{"formula": "Al2Be2Se5", "sg": "P21, #4", "xc": "r2SCAN+rVV10", "total magnetic moment per atom [μ_B/atom]": 0.00}
{"formula": "CoNa2S2", "sg": "Ibam, #72", "xc": "r2SCAN+rVV10", "total magnetic moment per atom [μ_B/atom]": 0.00}
{"formula": "CsScSe2O8", "sg": "P-3, #147", "xc": "hybrid DFT (HSE06)", "total magnetic moment per atom [μ_B/atom]": 0.00}
{"formula": "Se4SCl2", "sg": "P1", "xc": "r2SCAN+rVV10", "total magnetic moment per atom [μ_B/atom]": 0.00}
{"formula": "TiV2O4", "sg": "Imma", "xc": "r2SCAN+U", "total magnetic moment per atom [μ_B/atom]": 0.43}
{"formula": "Dy2O3 (dysprosium oxide)", "sg": "R-3, #148", "xc": "DFT (r2SCAN)", "remark": "4f moments left out", "total magnetic moment per atom [μ_B/atom]": 0.00}
{"formula": "AuBa2SbO3", "sg": "I4mm, #107", "xc": "r2SCAN+rVV10", "total magnetic moment per atom [μ_B/atom]": 0.00}
{"formula": "Pt2Si", "sg": "Fm-3m", "xc": "DFT (PBE)", "total magnetic moment per atom [μ_B/atom]": 0.00}
{"formula": "AgBr2", "sg": "C2/c, #15", "xc": "HSEsol", "total magnetic moment per atom [μ_B/atom]": 0.00}
{"formula": "PdAu2O4", "sg": "Immm", "xc": "r2SCAN+rVV10", "total magnetic moment per atom [μ_B/atom]": 0.00}
{"formula": "Y2Ti2O4Se3", "sg": "I4/mmm", "xc": "hybrid DFT (HSE06)", "total magnetic moment per atom [μ_B/atom]": 0.00}
{"formula": "Rb2VO8P2", "sg": "Pnma, #62", "xc": "r2SCAN+U", "remark": "the magnetic order is undecided", "total magnetic moment per atom [μ_B/atom]": 0.08}
{"formula": "FeScC", "sg": "P-62m, #189", "xc": "DFT (PBE)", "total magnetic moment per atom [μ_B/atom]": 0.00}
{"formula": "Cr2F5 (chromium(II,III) fluoride)", "sg": "Imma, #74", "xc": "DFT (PBE)", "total magnetic moment per atom [μ_B/atom]": 0.00}
{"formula": "Ga2InCa2", "sg": "P4/mbm, #127", "xc": "DFT (PBE)", "total magnetic moment per atom [μ_B/atom]": 0.00}
{"formula": "PoTe2", "sg": "P-3m1", "xc": "vdW-DF-cx", "total magnetic moment per atom [μ_B/atom]": 0.00}